InGaSe<sub>2</sub> (P6<sub>3</sub>mc) by optB86b-vdW → mean electron mass 0.07 electron masses